{"formula": "amorphous SiO2 terminated with free OH groups at 1.4 per nm²", "case": "etch step (*O)2Si(OH)2 + H2O(g) + H2O(g) → (*O)Si(OH)3 + *OH + H2O(g) (H2O breaking the Si-O back bond, with a second H2O as the proton's relay; once the site has reacted with 1 H2O), four-coordinate Si site, Si-O = 1.61/1.63/1.63/1.64 Å in the initial state, 1.61 Å bond dissociates, 1.45 nm² periodic cell", "xc": "RPBE//r2SCAN+rVV10", "remark": "not checked against measurements; a better way to the gas may need less; one patch of a glass that a learned potential made; one site of one small amorphous model; the surface is metastable, as it has a lower form", "desorption energy of the gas-phase product [eV]": 0.03}